First-principles data

At the r2SCAN on HSE06 geometries level, Al on Sn's site next to Ga on Sn's site in rutile SnO2 (P42/mnm) (charge -1, spin 1/2, about Cs symmetry, nucleus: Sn with 6 O at 2.04 to 2.11 Å, 3.6 Å from the atom with the most spin) (remark: the isotropic part lacks core polarization) shows an isotropic ¹¹⁹Sn hyperfine coupling a of 25.2 MHz and an axial ¹¹⁹Sn hyperfine coupling b (A∥ = a + 2b) of -0.47 MHz.